- Hg3I3P (Pm): WC mh* (harmonic average over directions) 0.193 m₀
- Al2BaO6Sn (R-3): PBEsol mh* (harmonic average over directions) 1.729 m₀
- CsIO3 (R3m): r2SCAN mh* (harmonic average over directions) 1.092 m₀
- LaNO2Ti (I2_12_12_1), biaxially strained by +3% in the (001) plane: r2SCAN mh* (harmonic average over directions) 1.053 m₀, strain energy 25.47 meV atom⁻¹, average in-plane stress (tensile positive) 10.84 GPa
- Ba2H2S (I4/mmm): TASK (remark: doubtful) mh* (harmonic average over directions) 2.216 m₀
- C3H6N6O5 (P2_1/c), external pressure of 3 GPa: optB88-vdW (remark: doubtful) mh* (harmonic average over directions) 6.666 m₀
- Ga4Nb3O16Ta (C2), -3.6% strain applied along the [001] axis: PBEsol (remark: doubtful) mh* (harmonic average over directions) 1.583 m₀
- CsO2Rb (C2/c), at the lattice parameters of CsKO2: r2SCAN mh* (harmonic average over directions) 3.811 m₀
- Al4SiO8 (C2/m): PBEsol mh* (harmonic average over directions) 5.492 m₀
- Cd5SeTe4 (I-4): r²SCAN+D3(BJ) mh* (harmonic average over directions) 0.211 m₀
- SeSn2Te (Cm): rev-vdW-DF2 (remark: doubtful: the gap is so narrow that the bands may be inverted) mh* (harmonic average over directions) 0.127 m₀
- C5H5Cl3Ti (P2_1/m): r²SCAN+D3(BJ) mh* (harmonic average over directions) 3.804 m₀
- C5H5NS3 (P-1): HSE06+D3(BJ) (remark: doubtful) mh* (harmonic average over directions) 2.733 m₀
- Na2O4Se (Cmcm), +1.5% uniaxial deformation along [010], cell otherwise fixed: PBEsol mh* (harmonic average over directions) 3.269 m₀, strain energy 0.484 meV atom⁻¹, uniaxial stress σ (positive in tension) 1.066 GPa
- CSe2 (Pbcn): PBEsol+D3 mh* (harmonic average over directions) 1.023 m₀
- PbZrO3 (Amm2), -1.5% uniaxial strain along [001]: AK13 mh* (harmonic average over directions) 0.757 m₀
- C6H12O6Re2S2 (P-1), external pressure of 2 GPa: TASK (remark: doubtful) mh* (harmonic average over directions) 3.729 m₀
- Cd4MgTe7Zn2 (Imm2), +1% strain applied along the [100] axis: r2SCAN mh* (harmonic average over directions) 0.274 m₀, strain energy 0.429 meV atom⁻¹, uniaxial stress σ (positive in tension) 0.445 GPa
- CO6Si2 (C222): SCAN (remark: doubtful) mh* (harmonic average over directions) 2.463 m₀
- C2H8ClNOGe (P-1), at 3 GPa: rVV10 mh* (harmonic average over directions) 2.226 m₀
- ScLuAl2O6 (P-3m1): r2SCAN mh* (harmonic average over directions) 1.163 m₀
- BO2SeY (Cmc2_1): SG4 (remark: doubtful) mh* (harmonic average over directions) 0.676 m₀
- C4H7I2NO2 (Cc): PBEsol mh* (harmonic average over directions) 3.427 m₀
- BaCoO8S2 (R-3): r2SCAN (remark: doubtful) mh* (harmonic average over directions) 7.358 m₀